Computed values

Crystal; Case; Theory; Remark; Result
alpha-quartz SiO2; C–H defect pair (C_O–H_i), charge 0, spin 1/2, about C1 symmetry, nucleus: Si with 3 O at 1.61 to 1.62 Å and 1 C at 1.80 Å, 1.8 Å from the atom with the most spin, mean of 2 alike; DD-PBE0 on HSE06 geometries; -; spin density integrated over the atom's Voronoi cell 0.019 electrons
monoclinic HfO2; Ni in an interstitial position (Ni_i), charge -1, spin 1/2, about C1 symmetry, nucleus: Hf with 7 O at 2.10 to 2.26 Å and 1 Ni at 2.71 Å, 2.71 Å from the atom with the most spin; DD-PBE0 on HSE06 geometries; this charge is never the stable one; spin density integrated over the atom's Voronoi cell 0.017 electrons
c-Si; Ge–Si defect pair (Ge_Si–Si_i), charge -1, spin 1/2, about Cs symmetry, nucleus: Ge with 4 Si at 2.34 to 2.53 Å, part of the defect and with the most spin; DFT-HSE06; "probably depends on the cell's size; sensitive to the k-mesh"; "spin density integrated over the atom's Voronoi cell 0.131 electrons; atomic s spin population ρs (PAW sphere) 0.002 electrons; local p-channel spin population (PAW-sphere projection) 0.070 electrons"
4H-SiC; F–N defect pair (F_C–N_C), 4H polytype, charge -1, spin 1/2, on the hexagonal site of C and the quasi-cubic site of C, about C1 symmetry, nucleus: Si with 3 C at 1.88 to 1.96 Å and 1 F at 2.01 Å, with the most spin; DD-PBE0 on HSE06 geometries; -; spin density integrated over the atom's Voronoi cell 0.241 electrons